Simulation summary

r2SCAN meta-GGA run on CoPd3Ge4 (space group Pm) finished: volume per atom = 15.3 A^3/atom
r2SCAN meta-GGA run on Pt4Cu3 (space group R3, No. 146) finished: closest Pt–Cu contact distance = 2.65 angstrom
r2SCAN+rVV10 run on C26H38N6S2 (space group P-1, No. 2) finished: Pugh ratio (K/G) = 2.27, longitudinal sound velocity = 3.83 km s⁻¹, transverse speed of sound = 2.02 km s⁻¹, average elastic wave velocity vm = 2.26 km s⁻¹, Debye temperature = 327 K, κL,min = 1.0 W/(m·K)
r2SCAN meta-GGA run on Cu2MnInS4 (space group I-42m, No. 121) finished: net magnetization = 0.50 Bohr magnetons per atom
r2SCAN+rVV10 run on C12H11BrN2O (space group P-1, No. 2) finished: hole mass 17° off the (010) normal = 2.8 m0, hole effective mass at 20 degrees from the crystallographic c direction = 13 m0, hole band mass in a direction inclined at 10° to [100] = 47 m0
r2SCAN shifted to the HSE06 gap run on LaCeO2Te (space group I4mm, No. 107) finished: threshold energy for direct absorption of 1 per micrometer = 3.09 eV, theoretical E_onset − Eg = 0.38 eV, threshold energy for direct absorption of 10 per micrometer = 3.28 eV, direct absorption coefficient at 589 nm = 0.00 per μm, theoretical maximum power conversion efficiency of a 0.5 μm thick solar cell from direct absorption = 3.3 %
r2SCAN meta-GGA run on Cs2RuF8 (space group C2/m, No. 12) finished: net magnetization = 0.36 Bohr magnetons per atom
r2SCAN meta-GGA run on Cs2CaPuO6 (space group Fm-3m, No. 225) finished: 5p orbital population per Cs atom (occupied states) = 5.9, band center ε_5p − E_VBM of occupied Cs states = -5.97 eV, 6d orbital population per Pu atom (occupied states) = 1.7, band center ε_6d − E_VBM of occupied Pu states = -3.11 eV, 5f orbital population per Pu atom (occupied states) = 4.7, band center ε_5f − E_VBM of occupied Pu states = -2.08 eV
r2SCAN+U run on CoSbAsO6 (space group P-31c) finished: site-averaged Co spin moment (incl. induced contributions) = 3 μB
HSE06 hybrid DFT run on Ni4Pt5 (space group I4/mmm, No. 139) finished: theoretical band gap = 0.00 eV
r2SCAN+rVV10 run on C7H19Cl2N3OPtS (space group Cc) finished: average Bader volume of Cl = 31.7 Å³
r2SCAN meta-GGA run on MgRuSbO6 (space group P4_2nm, No. 102) finished: volume per atom = 11.0 A^3/atom